Pt2SnSb (platinum tin antimonide) [P-6m2, hexagonal] | r2SCAN | Young's modulus of elasticity: 118 GPa